Task: estimate the r2SCAN meta-GGA result for Ca2Ru2Zn in Immm.
Answer: Drude plasma energy ħΩ_p 5.04 eV, rms band velocity at the Fermi level 7.37 ×10⁵ m/s, ρλ 15.4 ×10⁻¹⁶ Ω m², ωp,min 2.32 eV, highest plasma frequency ωp in any direction 7.61 eV and resistivity × MFP along the best axis 7.54 ×10⁻¹⁶ Ω m²

Q: What does r2SCAN meta-GGA give for Hf2ZnIn in P4/mmm?
A: The Drude plasma energy ħΩ_p is 4.40 eV, the rms band velocity at the Fermi level is 4.41 ×10⁵ m/s, the ρλ is 11.9 ×10⁻¹⁶ Ω m², the ωp,min is 3.35 eV, the highest plasma frequency ωp in any direction is 4.84 eV and the resistivity × MFP along the best axis is 10.1 ×10⁻¹⁶ Ω m².

Q: What does r2SCAN meta-GGA give for La2Pd3Ga4Sn in P-4m2?
A: The Drude plasma energy ħΩ_p is 4.07 eV, the rms band velocity at the Fermi level is 4.96 ×10⁵ m/s, the ρλ is 15.8 ×10⁻¹⁶ Ω m², the ωp,min is 2.29 eV, the highest plasma frequency ωp in any direction is 4.72 eV and the resistivity × MFP along the best axis is 12.0 ×10⁻¹⁶ Ω m².

Task: estimate the r2SCAN meta-GGA result for Ca3Mg7Rh4 in C2/m.
Answer: Drude plasma energy ħΩ_p 3.39 eV, rms band velocity at the Fermi level 5.17 ×10⁵ m/s, ρλ 23.5 ×10⁻¹⁶ Ω m², ωp,min 3.32 eV, highest plasma frequency ωp in any direction 3.49 eV and resistivity × MFP along the best axis 22.2 ×10⁻¹⁶ Ω m²

Task: estimate the r2SCAN meta-GGA result for Ba3Sn11 in Immm.
Answer: Drude plasma energy ħΩ_p 3.84 eV, rms band velocity at the Fermi level 6.20 ×10⁵ m/s, ρλ 22.8 ×10⁻¹⁶ Ω m², ωp,min 2.82 eV, highest plasma frequency ωp in any direction 4.39 eV and resistivity × MFP along the best axis 17.5 ×10⁻¹⁶ Ω m²

Task: estimate the r²SCAN+rVV10 result for La6Co2C in C2/m.
Answer: Drude plasma energy ħΩ_p 2.27 eV, rms band velocity at the Fermi level 2.96 ×10⁵ m/s, ρλ 30.3 ×10⁻¹⁶ Ω m², ωp,min 1.94 eV, highest plasma frequency ωp in any direction 2.47 eV and resistivity × MFP along the best axis 26.0 ×10⁻¹⁶ Ω m²

Q: What does r2SCAN meta-GGA give for La4GaGe3 in Pmm2?
A: The Drude plasma energy ħΩ_p is 2.31 eV, the rms band velocity at the Fermi level is 3.54 ×10⁵ m/s, the ρλ is 34.9 ×10⁻¹⁶ Ω m², the ωp,min is 0.87 eV, the highest plasma frequency ωp in any direction is 3.56 eV and the resistivity × MFP along the best axis is 15.0 ×10⁻¹⁶ Ω m².

Task: estimate the r2SCAN meta-GGA result for La2Co2Zn3 in C2/m.
Answer: Drude plasma energy ħΩ_p 2.20 eV, rms band velocity at the Fermi level 2.54 ×10⁵ m/s, ρλ 28.5 ×10⁻¹⁶ Ω m², ωp,min 1.75 eV, highest plasma frequency ωp in any direction 2.54 eV and resistivity × MFP along the best axis 23.3 ×10⁻¹⁶ Ω m²

Task: estimate the r2SCAN meta-GGA result for Y5Ga2Sn in I4/mcm.
Answer: Drude plasma energy ħΩ_p 1.69 eV, rms band velocity at the Fermi level 2.22 ×10⁵ m/s, ρλ 41.6 ×10⁻¹⁶ Ω m², ωp,min 1.67 eV, highest plasma frequency ωp in any direction 1.72 eV and resistivity × MFP along the best axis 39.6 ×10⁻¹⁶ Ω m²

Task: estimate the r2SCAN meta-GGA result for Mg6PtCu2 in Immm.
Answer: Drude plasma energy ħΩ_p 4.80 eV, rms band velocity at the Fermi level 6.45 ×10⁵ m/s, ρλ 15.0 ×10⁻¹⁶ Ω m², ωp,min 4.47 eV, highest plasma frequency ωp in any direction 5.06 eV and resistivity × MFP along the best axis 14.2 ×10⁻¹⁶ Ω m²

Q: What does r2SCAN meta-GGA give for Ca3PdGa3Si2 in P-62m?
A: The Drude plasma energy ħΩ_p is 3.46 eV, the rms band velocity at the Fermi level is 5.62 ×10⁵ m/s, the ρλ is 25.5 ×10⁻¹⁶ Ω m², the ωp,min is 2.87 eV, the highest plasma frequency ωp in any direction is 3.72 eV and the resistivity × MFP along the best axis is 23.3 ×10⁻¹⁶ Ω m².

Q: What does r2SCAN meta-GGA give for MnFeIr6 in P4/mmm?
A: The Drude plasma energy ħΩ_p is 5.22 eV, the rms band velocity at the Fermi level is 4.07 ×10⁵ m/s, the ρλ is 8.27 ×10⁻¹⁶ Ω m², the ωp,min is 4.84 eV, the highest plasma frequency ωp in any direction is 5.40 eV and the resistivity × MFP along the best axis is 7.90 ×10⁻¹⁶ Ω m².